Calculated properties

At the WC level, MnFe₅Ni₂ in I4/mmm shows a density of states within about 0.4 eV of the Fermi level of 1.175 states/eV per atom, a spin polarisation near the Fermi level of -34.86 % and a largest spin moment on one atom of 2.675 μB.
At the r2SCAN+rVV10 level, Sb₄Te₃ in R3̄m shows an energy of formation of -0.09 eV per atom.